Simulation summary

B2PAs (P-4m2), at 16 GPa by SOGGA11 → atomic volume 11 Å³/atom